Calculated properties

We ran DFT-r2SCAN on an O vacancy with added F near the SiO2/Si(001) interface (model 2) (0.8 Å from interface 1 on the Si side) (remark: one site in one model; not checked against measurements) and found that its energy of passivation with F2 molecules as the source or sink of atoms (EF midway between the Si VBM and CBM, negative if exothermic) is -3.25 eV and its energy of the passivation reaction consuming HF and liberating 1/2 H2, for a Fermi level in the middle of the Si gap (negative values exothermic) is -0.44 eV.
When a •N≡Ga3 dangling bond with an added F, near the interface of Si3N4 on polar-face GaN (1.1 Å from the Si3N4/N-face GaN(000-1) interface (interface 2), on the GaN side) is calculated with DFT-HSE06 (remark: one site in one model; the site was built around H, so may be tight; a lower structure may be missing; the passivant doesn't stay bonded at the defect; the defect moves or rebonds away from this site; its depth differs with its charge; not checked against measurements), the passivation energy referenced to molecular F2 (negative = exothermic, EF at mid-gap of GaN) is -2.29 eV and the passivation energy E_pass (HF in, 1/2 H2 out, negative = exothermic) at midgap Fermi level of GaN is 0.61 eV.